First-principles data

[r2SCAN] Al2SnO4 in Ama2: B/G ratio = 1.84, P-wave velocity V_P = 5.31 km/s, speed of sound (transverse waves) = 2.98 km/s, Debye sound velocity v_D = 3.31 km/s, Debye temperature θ_D = 409 K, minimum lattice contribution to the thermal conductivity = 1.1 W m⁻¹ K⁻¹
[r2SCAN] Sr3LaMg4 in P4/mmm (remark: metallic, and in good metals electrons carry most of the heat): B/G ratio = 1.62, P-wave velocity V_P = 3.78 km/s, speed of sound (transverse waves) = 2.20 km/s, Debye sound velocity v_D = 2.44 km/s, Debye temperature θ_D = 221 K, minimum lattice contribution to the thermal conductivity = 0.42 W m⁻¹ K⁻¹
[r2SCAN+U] Ni5O8 in R-3m: B/G ratio = 1.76, P-wave velocity V_P = 6.63 km/s, speed of sound (transverse waves) = 3.78 km/s, Debye sound velocity v_D = 4.20 km/s, Debye temperature θ_D = 575 K, minimum lattice contribution to the thermal conductivity = 1.7 W m⁻¹ K⁻¹
[r2SCAN] LaHO in P4/nmm: B/G ratio = 1.88, P-wave velocity V_P = 5.59 km/s, speed of sound (transverse waves) = 3.12 km/s, Debye sound velocity v_D = 3.47 km/s, Debye temperature θ_D = 414 K, minimum lattice contribution to the thermal conductivity = 1.1 W m⁻¹ K⁻¹
[r2SCAN] YRh6Ga5 in Cmmm (remark: metallic, and in good metals electrons carry most of the heat): B/G ratio = 3.47, P-wave velocity V_P = 5.03 km/s, speed of sound (transverse waves) = 2.30 km/s, Debye sound velocity v_D = 2.59 km/s, Debye temperature θ_D = 316 K, minimum lattice contribution to the thermal conductivity = 0.90 W m⁻¹ K⁻¹
[r2SCAN+rVV10] La4RhSe3 in Cmmm (remark: metallic, and in good metals electrons carry most of the heat): B/G ratio = 2.20, P-wave velocity V_P = 4.04 km/s, speed of sound (transverse waves) = 2.15 km/s, Debye sound velocity v_D = 2.40 km/s, Debye temperature θ_D = 235 K, minimum lattice contribution to the thermal conductivity = 0.50 W m⁻¹ K⁻¹
[r2SCAN] Pd7Ge in Fm-3m (remark: metallic, and in good metals electrons carry most of the heat): B/G ratio = 4.52, P-wave velocity V_P = 4.55 km/s, speed of sound (transverse waves) = 1.88 km/s, Debye sound velocity v_D = 2.13 km/s, Debye temperature θ_D = 258 K, minimum lattice contribution to the thermal conductivity = 0.77 W m⁻¹ K⁻¹
[r2SCAN+U] Cs2NaVF6 in C2/m: B/G ratio = 2.11, P-wave velocity V_P = 3.80 km/s, speed of sound (transverse waves) = 2.05 km/s, Debye sound velocity v_D = 2.29 km/s, Debye temperature θ_D = 264 K, minimum lattice contribution to the thermal conductivity = 0.66 W m⁻¹ K⁻¹
[r2SCAN] Sr8CuIn2 in C2/m (remark: metallic, and in good metals electrons carry most of the heat): B/G ratio = 1.70, P-wave velocity V_P = 2.97 km/s, speed of sound (transverse waves) = 1.71 km/s, Debye sound velocity v_D = 1.89 km/s, Debye temperature θ_D = 165 K, minimum lattice contribution to the thermal conductivity = 0.30 W m⁻¹ K⁻¹
[r2SCAN+rVV10] BiAsS3 in Pnma: B/G ratio = 2.09, P-wave velocity V_P = 2.94 km/s, speed of sound (transverse waves) = 1.59 km/s, Debye sound velocity v_D = 1.78 km/s, Debye temperature θ_D = 185 K, minimum lattice contribution to the thermal conductivity = 0.42 W m⁻¹ K⁻¹
[r2SCAN+rVV10] C14H12CoN4 in C2/c: B/G ratio = 1.68, P-wave velocity V_P = 4.57 km/s, speed of sound (transverse waves) = 2.63 km/s, Debye sound velocity v_D = 2.92 km/s, Debye temperature θ_D = 393 K, minimum lattice contribution to the thermal conductivity = 1.1 W m⁻¹ K⁻¹
[r2SCAN] V2FeCoIr2Al2 in P-4m2 (remark: metallic, and in good metals electrons carry most of the heat): B/G ratio = 2.12, P-wave velocity V_P = 5.75 km/s, speed of sound (transverse waves) = 3.10 km/s, Debye sound velocity v_D = 3.46 km/s, Debye temperature θ_D = 438 K, minimum lattice contribution to the thermal conductivity = 1.2 W m⁻¹ K⁻¹
[r2SCAN] La2NiZrS5 in Cmc2_1: B/G ratio = 2.06, P-wave velocity V_P = 5.24 km/s, speed of sound (transverse waves) = 2.85 km/s, Debye sound velocity v_D = 3.18 km/s, Debye temperature θ_D = 344 K, minimum lattice contribution to the thermal conductivity = 0.80 W m⁻¹ K⁻¹
[r2SCAN] ZnAl2Se4 in Fd-3m: B/G ratio = 1.93, P-wave velocity V_P = 5.13 km/s, speed of sound (transverse waves) = 2.84 km/s, Debye sound velocity v_D = 3.16 km/s, Debye temperature θ_D = 340 K, minimum lattice contribution to the thermal conductivity = 0.78 W m⁻¹ K⁻¹
[r2SCAN] Cu5ZnO8 in F-43m: B/G ratio = 2.77, P-wave velocity V_P = 6.77 km/s, speed of sound (transverse waves) = 3.34 km/s, Debye sound velocity v_D = 3.75 km/s, Debye temperature θ_D = 518 K, minimum lattice contribution to the thermal conductivity = 1.6 W m⁻¹ K⁻¹
[r2SCAN+U] thortveitite-type Mn2P2O7: B/G ratio = 2.38, P-wave velocity V_P = 7.26 km/s, speed of sound (transverse waves) = 3.77 km/s, Debye sound velocity v_D = 4.22 km/s, Debye temperature θ_D = 556 K, minimum lattice contribution to the thermal conductivity = 1.6 W m⁻¹ K⁻¹
[r2SCAN] BaLaPd4Sn2 in P-6m2 (remark: metallic, and in good metals electrons carry most of the heat): B/G ratio = 2.53, P-wave velocity V_P = 3.54 km/s, speed of sound (transverse waves) = 1.80 km/s, Debye sound velocity v_D = 2.02 km/s, Debye temperature θ_D = 208 K, minimum lattice contribution to the thermal conductivity = 0.48 W m⁻¹ K⁻¹
[r2SCAN+rVV10] WOBr4 in I4: B/G ratio = 1.59, P-wave velocity V_P = 2.46 km/s, speed of sound (transverse waves) = 1.44 km/s, Debye sound velocity v_D = 1.59 km/s, Debye temperature θ_D = 160 K, minimum lattice contribution to the thermal conductivity = 0.34 W m⁻¹ K⁻¹
[r2SCAN] Cu3VTeS3 in R3m: B/G ratio = 1.64, P-wave velocity V_P = 4.19 km/s, speed of sound (transverse waves) = 2.43 km/s, Debye sound velocity v_D = 2.69 km/s, Debye temperature θ_D = 291 K, minimum lattice contribution to the thermal conductivity = 0.66 W m⁻¹ K⁻¹
[r2SCAN] LiSr2Fe2N3 in C2/c: B/G ratio = 1.77, P-wave velocity V_P = 5.48 km/s, speed of sound (transverse waves) = 3.11 km/s, Debye sound velocity v_D = 3.46 km/s, Debye temperature θ_D = 415 K, minimum lattice contribution to the thermal conductivity = 1.1 W m⁻¹ K⁻¹
[r2SCAN+rVV10] CaRe2O8 in P-3m1: B/G ratio = 1.61, P-wave velocity V_P = 3.14 km/s, speed of sound (transverse waves) = 1.83 km/s, Debye sound velocity v_D = 2.03 km/s, Debye temperature θ_D = 243 K, minimum lattice contribution to the thermal conductivity = 0.61 W m⁻¹ K⁻¹
[r2SCAN] Cu6MnTaSe8 in F-43m: B/G ratio = 1.67, P-wave velocity V_P = 3.37 km/s, speed of sound (transverse waves) = 1.94 km/s, Debye sound velocity v_D = 2.16 km/s, Debye temperature θ_D = 228 K, minimum lattice contribution to the thermal conductivity = 0.51 W m⁻¹ K⁻¹
[r2SCAN] CaRu2GeN in Cmcm (remark: metallic, and in good metals electrons carry most of the heat): B/G ratio = 2.55, P-wave velocity V_P = 5.84 km/s, speed of sound (transverse waves) = 2.96 km/s, Debye sound velocity v_D = 3.32 km/s, Debye temperature θ_D = 397 K, minimum lattice contribution to the thermal conductivity = 1.1 W m⁻¹ K⁻¹
[r2SCAN+rVV10] Sr2CaPt in Cmcm (remark: metallic, and in good metals electrons carry most of the heat): B/G ratio = 1.81, P-wave velocity V_P = 2.94 km/s, speed of sound (transverse waves) = 1.66 km/s, Debye sound velocity v_D = 1.84 km/s, Debye temperature θ_D = 168 K, minimum lattice contribution to the thermal conductivity = 0.32 W m⁻¹ K⁻¹
[r2SCAN+rVV10] Sc5Te6 in P-3m1 (remark: metallic, and in good metals electrons carry most of the heat): B/G ratio = 1.53, P-wave velocity V_P = 4.38 km/s, speed of sound (transverse waves) = 2.59 km/s, Debye sound velocity v_D = 2.86 km/s, Debye temperature θ_D = 284 K, minimum lattice contribution to the thermal conductivity = 0.59 W m⁻¹ K⁻¹
[r2SCAN] Zr2PtAuAl2 in P-6m2 (remark: metallic, and in good metals electrons carry most of the heat): B/G ratio = 2.22, P-wave velocity V_P = 4.90 km/s, speed of sound (transverse waves) = 2.60 km/s, Debye sound velocity v_D = 2.91 km/s, Debye temperature θ_D = 331 K, minimum lattice contribution to the thermal conductivity = 0.82 W m⁻¹ K⁻¹
[r2SCAN] BaMg2Al2N4 in Cm: B/G ratio = 1.45, P-wave velocity V_P = 7.86 km/s, speed of sound (transverse waves) = 4.71 km/s, Debye sound velocity v_D = 5.21 km/s, Debye temperature θ_D = 663 K, minimum lattice contribution to the thermal conductivity = 1.8 W m⁻¹ K⁻¹
[r2SCAN+U] LiCo(SO4)(OH) in P2_1/c: B/G ratio = 1.75, P-wave velocity V_P = 5.62 km/s, speed of sound (transverse waves) = 3.20 km/s, Debye sound velocity v_D = 3.56 km/s, Debye temperature θ_D = 492 K, minimum lattice contribution to the thermal conductivity = 1.4 W m⁻¹ K⁻¹
[r2SCAN] UReB3 in P6_3/mmc (remark: metallic, and in good metals electrons carry most of the heat): B/G ratio = 1.28, P-wave velocity V_P = 6.18 km/s, speed of sound (transverse waves) = 3.82 km/s, Debye sound velocity v_D = 4.21 km/s, Debye temperature θ_D = 558 K, minimum lattice contribution to the thermal conductivity = 1.5 W m⁻¹ K⁻¹
[r2SCAN+rVV10] Cd2Sn2As3P in C2: B/G ratio = 2.24, P-wave velocity V_P = 4.18 km/s, speed of sound (transverse waves) = 2.21 km/s, Debye sound velocity v_D = 2.47 km/s, Debye temperature θ_D = 245 K, minimum lattice contribution to the thermal conductivity = 0.53 W m⁻¹ K⁻¹
[r2SCAN] Rb3NaBe2F8 in P-3m1: B/G ratio = 1.84, P-wave velocity V_P = 4.26 km/s, speed of sound (transverse waves) = 2.40 km/s, Debye sound velocity v_D = 2.67 km/s, Debye temperature θ_D = 321 K, minimum lattice contribution to the thermal conductivity = 0.82 W m⁻¹ K⁻¹
[r2SCAN+rVV10] Ba2SnTe3 in C2/c: B/G ratio = 2.05, P-wave velocity V_P = 3.12 km/s, speed of sound (transverse waves) = 1.70 km/s, Debye sound velocity v_D = 1.89 km/s, Debye temperature θ_D = 164 K, minimum lattice contribution to the thermal conductivity = 0.31 W m⁻¹ K⁻¹